Compound; Space group; Case; Theory; Remark; Computed band gap [eV]; measured
NbWS3Se; #1; -; GFN1-xTB (tight binding); -; 0.00; -
ordered Hg0.5Zn0.5S; #33; (0 1 0) surface, slab thickness = 4.0 Å; HISS; -; 3.51; -
ordered Cd0.5Zn0.5S; #33; (1 1 0) surface, slab thickness = 10.3 Å; DFT-HSE06; -; 2.66; -
B2 uranium antimonide; -; (1 1 0) surface, slab thickness = 15.6 Å; DFT (LDA); -; 0.00; bulk USb (NaCl type, Fm-3m): band gap = 0 eV (metallic, no gap)
AgTl2VCl6; -; (10-10) surface slab, approximately 12 Å thick, indexed in the ordered unit cell, with I on the outermost Cl sites; DFT-HSE06; doubtful; 2.11; -
VPd2; -; (100) surface slab, ≈12 Å thick, Pd → Ni substitution at the outermost Pd sites; DFT-HSE06; -; 0.00; -
CaY4Rh5; #123; (1 0 1) surface, slab thickness = 10.0 Å; DFT-HSE06; -; 0.00; -
W8Mo; I4/mmm; -; DFT-PBEsol; -; 0.00; -
TlGaSe2; I4/mcm; -; DFT-HSE06; -; 1.06; TlGaSe2 (C2/c): band gap = 1.93 eV
NiZn13; #12; -; DFT-HSE06; -; 0.00; -
SrMgAg5; -; (100) film, about 7 Å thick, with Cu for the outermost Ag; DFT-PBEsol; -; 0.00; -
Ca2Mg3Ag; #194; (10-10) surface, slab thickness = 10.5 Å; DFT-PBEsol; -; 0.00; -
VCr3; #63; -; DFT-HSE06; -; 0.00; -
PdNi2Sn4; #2; -; DFT-PBEsol; -; 0.00; -
Fr2WOCl5; I4mm; (100) surface, 10.7 Å film; DFT-HSE06; -; 0.00; -
InGa3N3As; #8; -; DFT-HSE06; -; 0.00; -